DFT results

We ran rev-vdW-DF2 on Al2SnBr6 (space group R3) and found that its ΔE_f is -1.12 eV/atom.

When a neutral Sn vacancy defect (VSn) in La10Sn3Sb3 (space group P-62m) (32-atom simulation cell) is calculated with GGA-PBEsol, the density of electronic states g(E) within roughly 0.4 eV on either side of the Fermi level is 1.143 states/eV per atom.

When a (100) slab of GaBiO4 (space group Cmmm) (9.9 Å thick) is calculated with PBEsol+D3(BJ), the work function is 7.04 eV.

When Y4Lu4C3N (space group C2/m) is calculated with r²SCAN, the average distance from Y to its 3 nearest neighbors is 2.461 Å and the average distance from Lu to its 3 nearest neighbors is 2.404 Å.

When a (0001) slab of SrCa8Bi6 (space group R-3) (14.5 Å thick) is calculated with vdW-DF3-opt1, the calculated direct band gap is 1.144 eV.

We ran MACE-MPA-0 (machine-learned potential) on a (311) slab of diamond cubic silicon (13.1 Å slab, dangling bonds saturated with H) and found that its surface formation energy with respect to the bulk and H2 molecules is 0.332 J m-2.

When boron on the copper site in SrCu2O2 (space group No. 141) (25% B substitution) is calculated with mBEEF (remark: doubtful: the cell's symmetry or starting geometry may have kept it from a lower structure), the calculated gap between the highest occupied and lowest unoccupied levels is 0.082 eV.

We ran MACE-MPA-0 (machine-learned potential) on BaPb3V2O8 (space group Amm2) (remark: doubtful: the cell and its end members may not have kept one structure) and found that its formation energy referenced to the I4/mmm phases of Ba2VO4 and Pb2VO4 is -2.434 meV atom⁻¹.

We ran HSE06 on a Sc atom occupying a Zn lattice site (ScZn) (site 2 of 2) in 4H-zinc sulfide (site fraction 1/16) (remark: doubtful) and found that its total spin moment per cell is 0.500 μB and its maximum site-projected spin moment is 0.271 μB.

When ordered Cs0.5Rb0.5HBr2 (space group I422) is calculated with HSE06, the ΔE_f is -1.16 eV/atom.

We ran BEEF-vdW on Y3LuNi16Cd4 (space group P-43m) and found that its density of electronic states g(E) within roughly 0.4 eV on either side of the Fermi level is 0.933 states/eV per atom and its formation energy referenced to the F-43m phases of YNi4Cd and LuNi4Cd is 0.206 meV atom⁻¹.

We ran HSE06 on a neutral Ag vacancy defect (VAg) in AgAuSn (space group F-43m) (24-atom supercell, elemental reference states) (remark: doubtful: it includes the strain energy of another functional's geometry) and found that its formation energy E_f is 0.57 eV.